DFT results

Formula	Space group	Theory	Remark	Result
Sr3Pt2Ga9	Immm	r2SCAN	-	Sr 4d partial density of states at the Fermi level per eV per Sr atom 0.39; Pt 5d partial density of states at the Fermi level per eV per Pt atom 0.22; Ga 4s partial density of states at the Fermi level per eV per Ga atom 0.047; Ga 4p partial density of states at the Fermi level per eV per Ga atom 0.27
Fe3GaB	C2/m	r2SCAN	-	Fe 3d orbital occupancy per atom 6.7; normalized first moment of the occupied Fe 3d projected density of states about E_F -2.93 eV; Ga 4s orbital occupancy per atom 1.2; normalized first moment of the occupied Ga 4s projected density of states about E_F -7.13 eV; Ga 4p orbital occupancy per atom 2.5; normalized first moment of the occupied Ga 4p projected density of states about E_F -4.13 eV
Ca2Mg(CO3)3	P31c	GW (G₀W₀@r2SCAN)	-	calculated VBM–CBM gap 8.55 eV
MgNi2PdN	P4/mmm	r2SCAN	-	ρλ product along the least favorable axis 26.2 ×10⁻¹⁶ Ω m²
IrPd3B2	C2/m	r2SCAN	-	reflectance (λ = 450 nm) 48 %; reflectance (λ = 550 nm) 50 %; reflectance (λ = 633 nm) 54 %; reflectance (λ = 650 nm) 54 %
stannite CuZn2GaSe4	I-42m	r2SCAN	-	modulus of rigidity 31.1 GPa; elastic modulus 80.8 GPa; transverse contraction ratio 0.30; D_calc 5.41 g/cm^3; K 67.4 GPa; A^U 0.80
L12 AgAu3	Pm-3m	r2SCAN	metallic, and in good metals electrons carry most of the heat	bulk modulus divided by modulus of rigidity 6.03; longitudinal speed of sound 3.21 km/s; shear wave velocity 1.18 km/s; average elastic wave velocity v_m 1.34 km/s; Debye temperature 154 K; minimum lattice thermal conductivity 0.46 W/m-K
La2AuAl3	Fmmm	r2SCAN	-	CIE L* 76; colour parameter a* -1; b* 2; CIELAB chroma C* 2
Ce2AmBi3	P-3m1	r2SCAN+rVV10	-	formation enthalpy -1.01 eV/atom
K2RhCl6	Fm-3m	r2SCAN+rVV10	-	nearest-neighbour Rh–Cl distance 2.32 angstrom; nearest-neighbour K–Cl distance 3.39 angstrom
ScZr2NbO	P4/mmm	r2SCAN	-	imaginary part of the dielectric constant due to interband transitions at 0.5 eV 56; imaginary part of the dielectric constant due to interband transitions at 0.75 eV 42; imaginary part of the dielectric constant due to interband transitions at 1 eV 38; imaginary part of the dielectric constant due to interband transitions at 1.25 eV 34; imaginary part of the dielectric constant due to interband transitions at 1.5 eV 31; imaginary part of the dielectric constant due to interband transitions at 2 eV 22
K2CrCl3F	Immm	HSE06	-	calculated VBM–CBM gap 2.64 eV
Pt3Si4	C2/m	r2SCAN	-	ε_1 at 633 nm -3.4; imaginary part of the relative permittivity at 633 nm 13
Ca2Ni4CuGe3	P-4m2	r2SCAN	-	Ni 3d orbital occupancy per atom 8.9; normalized first moment of the occupied Ni 3d projected density of states about E_F -1.96 eV; Cu 3d orbital occupancy per atom 9.8; normalized first moment of the occupied Cu 3d projected density of states about E_F -2.99 eV; Ge 4s orbital occupancy per atom 1.6; normalized first moment of the occupied Ge 4s projected density of states about E_F -9.07 eV
CuMg2IrO6	P21/c	r2SCAN+U	-	Cu 3d orbital occupancy per atom 9.2; centroid of the occupied Cu 3d PDOS (E_VBM = 0) -3.80 eV; Ir 5d orbital occupancy per atom 6.1; centroid of the occupied Ir 5d PDOS (E_VBM = 0) -5.02 eV; O 2p orbital occupancy per atom 5.1; centroid of the occupied O 2p PDOS (E_VBM = 0) -3.34 eV
RuPdPt2	R-3m	r2SCAN	-	volume 14.7 Å^3/atom
ThReB4	Cmmm	r2SCAN	-	bulk modulus 245 GPa
Ba2Pd3ZnSb4	P-4m2	r2SCAN+rVV10	-	unscreened Drude plasma frequency ħω_p 3.68 eV; minimum Drude plasma frequency over polarization directions 2.24 eV; lowest volume plasmon energy E_p 12.01 eV; localised surface plasmon Q factor (−ε_1/ε_2) for 633 nm light 0.01; percentage of solar radiation absorbed by an opaque slab 47 %; visible light transmittance of a 10 nm film 45 %
SrAu4Ga	Cmcm	r2SCAN	-	hyperbolic bandwidth 0.00 eV; average interband contribution to Im(ε) in the 800–2500 nm range 50
CoC6O2N6H8	C2/m	r2SCAN+rVV10	-	valence-band effective DOS at 300 K 1.2e+20 cm^-3; E(VB) − E(VB−1) in the spin channel of the valence-band maximum 0.15 eV; magnitude of the VBM offset between spin channels 0.95 eV
KMgMoF6	Imma	r2SCAN+U shifted to the HSE06 gap	-	optical absorption edge at 1 μm⁻¹ (direct transitions only) 4.91 eV; calculated absorption onset relative to the band gap 1.15 eV; optical absorption edge at 10 μm⁻¹ (direct transitions only) 7.92 eV; direct absorption coefficient at 589 nm 0.00 per μm; theoretical maximum power conversion efficiency of a 0.5 μm thick solar cell from direct absorption 0.0 %
Na4HgP2	R-3m	r2SCAN+rVV10	-	m_e* 0.71 m_0
AgHg4F10	C2/m	r2SCAN	-	formation enthalpy -1.54 eV/atom
Sc4BiP2	Cmcm	r2SCAN	-	formation enthalpy -1.26 eV/atom